First-principles data

PBEsol run on GaAlNSb [P3m1] finished: volume = 17.9 Å³/atom
PBE run on AgCrSSe [R3m], at 1.5 GPa finished: volume = 19.5 Å³/atom
PET-MAD-S 1.6 (machine-learned potential) run on ordered TiSi0.5Ge0.5 [Pmmm] finished: lowest optical phonon at the zone centre (negative if imaginary) = 98.55 cm⁻¹
PBEsol run on Li2SnSi [P63/mmc], at 2 GPa finished: lattice constant a = 4.650 Å, lattice constant c = 8.270 Å, density = 3.445 g/cm³, mean distance to the nearest neighbour = 2.711 Å, mean distance from the Sn site to its 11 nearest neighbours = 2.879 Å